Simulation summary

rev-vdW-DF2 run on hydroxylated α-quartz SiO₂(0001) with 9.7 geminal Si–OH per nm², band of the O-H stretch of hydrogen-bonded OH bonded to Si (the higher in wavenumber of 2 such; one mode per cell) at the reacting site after the step O-H* + SiMe3(NMe2) → O-SiMe3* + HNMe2, A_cell = 1.4 nm² (remark: the product may have lower forms) finished: d_avg of the bonds involved in the stretching mode = 0.988 Å